Calculated properties

## hydroxylated (-111) facet of m-HfO2 bearing 2.3 terminal and 2.3 bridging OH groups plus 2.3 adsorbed H2O per nm², surface Hf atom (bonded to 7 O; 2.0 Å below the adsorbate-free surface's top heavy atom) beside reacted HCl (split into Cl (on Hf) and H (on O)), coverage 0.76 per nm²
r2SCAN on r2SCAN+rVV10 geometries results
remark: other products may be lower
Bader charge of Hf (ground state): 2.68 e
Bader charge of Hf (with the core hole, counting its charge): 2.83 e